r²SCAN+rVV10 run on GaPdCoTi [F-43m], iridium-for-cobalt substitution, on 1 of 8 sublattice sites finished: density of states within about 0.4 eV of the Fermi level = 0.432 states/eV per atom, spin polarisation near the Fermi level = 8.36 %, net spin moment of the cell = 13.07 μB, largest spin moment on one atom = 1.685 μB
GGA-PBEsol run on Sc2LaO4 [Fd-3m], neutral oxygen interstitial, 56-site supercell (remark: doubtful: this method may have relaxed the cell to another structure than the given one) finished: density of states within about 0.4 eV of the Fermi level = 0.296 states/eV per atom
GGA-PBEsol run on Pd7Pt5 [Cm], copper-for-palladium substitution (site 4 of 7), on 1 of 21 sublattice sites finished: density of states within about 0.4 eV of the Fermi level = 1.546 states/eV per atom
r²SCAN+SOC run on Y2GaTe [C2/c], Si substituting for Ga, 1 in 10 finished: density of states within about 0.4 eV of the Fermi level = 0.531 states/eV per atom
r²SCAN run on Hf2Ti3VN6 [Pm], F substituting for N (next to 2 Hf, 2 Ti and 2 V), 1 in 12 finished: density of states within about 0.4 eV of the Fermi level = 0.406 states/eV per atom, spin polarisation near the Fermi level = 3.95 %, net spin moment of the cell = 3.589 μB, largest spin moment on one atom = 1.817 μB
r²SCAN+D3(BJ) run on SnLaMg [P6_3/mmc], neutral carbon interstitial defect, 36-site supercell finished: density of states within about 0.4 eV of the Fermi level = 0.457 states/eV per atom
r²SCAN run on InZr2N [P6_3/mmc], phosphorus-for-nitrogen substitution, x_P = 25% finished: density of states within about 0.4 eV of the Fermi level = 0.414 states/eV per atom
SOGGA run on AlMo2TiC2 [P6_3/mmc], lead-for-molybdenum substitution, on 1 of 16 sublattice sites finished: density of states within about 0.4 eV of the Fermi level = 0.468 states/eV per atom
r²SCAN run on Sn3RuY [I4mm], scandium-for-yttrium substitution, on 1 of 5 sublattice sites finished: density of states within about 0.4 eV of the Fermi level = 0.406 states/eV per atom
r²SCAN run on CrB-type YSi [Cmcm], tin-for-silicon substitution, on 1 of 16 sublattice sites finished: density of states within about 0.4 eV of the Fermi level = 0.491 states/eV per atom
HSE run on Pt2Si [P31m] finished: density of states within about 0.4 eV of the Fermi level = 0.159 states/eV per atom
SCAN+rVV10 run on NiTi4Zr3Si8 [Pm] (remark: doubtful: the average over energy may be far from the value at the Fermi level itself, and can even change the other way) finished: density of states within about 0.4 eV of the Fermi level = 0.444 states/eV per atom
rev-vdW-DF2 run on NiPt2Si4 [R-3m] finished: density of states within about 0.4 eV of the Fermi level = 0.357 states/eV per atom
vdW-DF-cx run on LaMg4Sr3 [P4/mmm] finished: density of states within about 0.4 eV of the Fermi level = 0.902 states/eV per atom
HSE run on Ba2YSnO6 [Fm-3m], F substituting for O, 1 in 18 finished: density of states within about 0.4 eV of the Fermi level = 0.542 states/eV per atom
MS0 run on Ba2Au5SbAs2 [P-4m2] (remark: doubtful) finished: density of states within about 0.4 eV of the Fermi level = 0.309 states/eV per atom
v2-sregTM run on Ta2Pt9Al [P4/mmm], neutral C interstitial, 24-atom cell finished: density of states within about 0.4 eV of the Fermi level = 0.484 states/eV per atom
r²SCAN run on Ti5V3C4 [Cm], neutral C vacancy (site 3 of 4), 36-atom cell finished: density of states within about 0.4 eV of the Fermi level = 0.741 states/eV per atom
TM run on Hf2FeIr2CuGa2 [P-4m2] finished: density of states within about 0.4 eV of the Fermi level = 0.429 states/eV per atom, spin polarisation near the Fermi level = 28.90 %, largest spin moment on one atom = 0.439 μB
optPBE-vdW run on In4Mg7Ca3 [P-1] finished: density of states within about 0.4 eV of the Fermi level = 0.486 states/eV per atom
optB88-vdW run on Nb5Te [C2/m], selenium-for-tellurium substitution, on 1 of 4 sublattice sites finished: density of states within about 0.4 eV of the Fermi level = 0.819 states/eV per atom
HISS run on Sn2Ag2Mg2Sr [R-3m], neutral strontium antisite on the magnesium site, 28-site supercell finished: density of states within about 0.4 eV of the Fermi level = 0.201 states/eV per atom
r²SCAN run on Ir2TiCaGe [I-4m2] finished: density of states within about 0.4 eV of the Fermi level = 0.641 states/eV per atom
r²SCAN+SOC run on Sn4AgRu [Fmmm], arsenic-for-tin substitution, on 1 of 16 sublattice sites finished: density of states within about 0.4 eV of the Fermi level = 0.330 states/eV per atom